First-principles data

PBE+D3(BJ) predicts that vanadium platinum sulfide (VPtS4) (space group P2/m) (on the lattice of VPtSe4) has a mean nearest-neighbor separation of 2.421 Å and a mean distance between the sulfur site and the 3 closest atoms of 2.425 Å.